DFT results

With r2SCAN meta-GGA, we obtain for tetragonal NaLaNb2O7 [No. 119] a formation energy per atom of -3.06 eV atom⁻¹.

With r2SCAN+rVV10, we obtain for monoclinic U(C2O4)2·2H2O [No. 15] a formation energy per atom of -1.53 eV atom⁻¹.

Calculations on tetragonal Mg2In9Bi [No. 123] with r2SCAN meta-GGA yield a formation energy per atom of -0.02 eV atom⁻¹.

Calculations on orthorhombic ordered BaIn0.5Al0.5 [No. 44] with r2SCAN meta-GGA yield a formation energy per atom of -0.36 eV atom⁻¹.